Simulation summary

## MoCo3Si5 (space group I-4m2)
N12 results
density of states within about 0.4 eV of the Fermi level: 0.324 states/eV per atom